Compound  System  Functional  Remark  Quadrupole coupling C_Q of ¹⁷O [MHz]
low-density a-InGaZnO4 model with ρ = 5.53 g·cm⁻³  O atom (bonded to 3 In and 1 Zn at 1.97 to 2.27 Å), sample 3, generated by quenching, no defect introduced  LAK on r2SCAN geometries  such values missed their lab check; a learned potential made the glass  1.33